DFT results

wurtzite AlN in P63mc, B on Al's site next to Si on Al's site, charge 0, spin 1/2, about C1 symmetry, nucleus: Al with 4 N at 1.88 to 1.95 Å, 3.21 Å from the atom with the most spin / DD-PBE0 on HSE06 geometries (remark: the isotropic part lacks core polarization) / isotropic ²⁷Al HFCC: 88.5 MHz / b(²⁷Al) = (A_∥ − A_iso)/2: 3.15 MHz